SnPbGe2Se4 (space group Pm)
functional: LDA
remark: doubtful: the cell and its end members may not have kept one structure
energy of mixing from SnGeSe2 and PbGeSe2 in the Pmn21 structure: 3.792 meV/atom